{"formula": "a-In-Zn-O (cation ratio In:Zn = 1:1)", "case": "Zn atom (bonded to 4 O and 1 H; to 4 O without the defect; 1.83 Å from the defect) at interstitial H (charge -1; as H on metal; nearest metals Zn at 1.7 Å, Zn at 1.8 Å, Zn at 2.8 Å, Zn at 3.1 Å and In at 3.5 Å)", "xc": "LAK on r2SCAN geometries", "remark": "such values missed their lab check; a learned potential made the glass; usually not the lowest form at this charge", "⁶⁷Zn quadrupolar coupling constant C_Q [MHz]": -5.4}